Calculated properties

Task: estimate the r²SCAN+rVV10 result for the reaction Hf(NMe2)4 → Hf(NMe2)3* + NMe2* (Hf(NMe2)4 = tetrakis(dimethylamido)hafnium) at a full inhibitor layer of pyridine (bound by pyridine → C5H4N* + ½ H2; 4.6 per nm²) on clean molybdenum (110) surface (1.54 nm² supercell).
Answer: net Bader charge of the reacting Mo atom at the TS 0.53 e, net Bader charge of the reacting Hf atom at the TS 2.38 e and net Bader charge of the reacting N atom at the TS -1.21 e

Task: estimate the r²SCAN+rVV10 result for the reaction O-H* + MoOF4 → O-MoOF3* + HF on amorphous SiO2 surface with an OH density of 4.1 nm⁻² (1.45 nm² supercell) (remark: one patch of a glass that a learned potential made; the slab has a lower form).
Answer: net Bader charge of the reacting Mo atom at the TS 3.04 e and net Bader charge of the reacting F atom at the TS -0.73 e